According to ωB97M-V//ωB97X-D3(BJ), the gas-phase dissociation SnCl3(NiPr2)⁻ → SnCl2(NiPr2)⁻ + Cl (remark: not checked against measurements) has a 0 K dissociation energy of 2.14 eV.
At the ωB97M-V//ωB97X-D3(BJ) level, the gas-phase dissociation Mo(NtBu)2Me2⁺ → Mo(NtBu)Me2 + NtBu⁺ (rearranged) (remark: not checked against measurements; the double hybrid and the other functionals disagree) shows a 0 K dissociation energy of 3.21 eV.